Within DFT-HSE06, RbPuOsO6 [Imma] is found to have a calculated energy band gap of 0.56 eV. Within DFT-r2SCAN, Ta2PdS5 [C2/m] is found to have a calculated energy band gap of 0.00 eV. Tl5Br4F [I4/mmm] was studied in r2SCAN+rVV10, where its calculated energy band gap equals 1.96 eV. Within DFT-HSE06, SrCaCu2P2 [P-3m1] is found to have a calculated energy band gap of 0.39 eV. Na3Gd(BO3)2 [P21/c] was studied in DFT-HSE06, where its calculated energy band gap equals 5.64 eV. Within DFT-HSE06, K2PbF4 [Pbam] is found to have a calculated energy band gap of 5.10 eV. Within DFT-HSE06, FeUI6 [C2/m] is found to have a calculated energy band gap of 2.50 eV. Tl2VCl3F [Immm] was studied in DFT-HSE06, where its calculated energy band gap equals 2.20 eV. CsPb2GaF8 [P-1] was studied in DFT-HSE06, where its calculated energy band gap equals 5.72 eV. Within DFT-HSE06, Ag3In3SnS8 [R-3m] is found to have a calculated energy band gap of 0.95 eV. Within DFT-HSE06, RbHoSiSe4 [P2_1/m] (remark: 4f levels left out) is found to have a calculated energy band gap of 2.77 eV. C10H17Cl5ORuS2 [P-1] was studied in DFT-HSE06, where its calculated energy band gap equals 4.11 eV.